{"formula": "(110)-oriented tungsten with 21.2 × 10¹⁴ hydrogen atoms/cm² added to its bare surface", "case": "recoil ejection of W from the surface, kick along the outward normal to the W atom, which has 10 W-W and 4 W-H bonds to the surface and lies 1.21 Å below the highest atom, 0.85 nm² cell at 0 K, one trajectory after a recoil of 10.82 eV, the departing fragment being the kicked atoms with any ligands that hung on them, less any that have broken away", "xc": "r²SCAN molecular dynamics", "spin moment integrated in the departing fragment's atomic spheres at 16.19 fs [μB]": 0.00, "spin moment integrated in the departing fragment's atomic spheres at 33.79 fs [μB]": 1.35, "spin moment integrated in the departing fragment's atomic spheres at 51.39 fs [μB]": 2.53, "spin moment integrated in the departing fragment's atomic spheres at 73.39 fs [μB]": 3.02, "spin moment integrated in the departing fragment's atomic spheres at 99.79 fs [μB]": 3.01, "spin moment integrated in the departing fragment's atomic spheres at 137.19 fs [μB]": 2.63}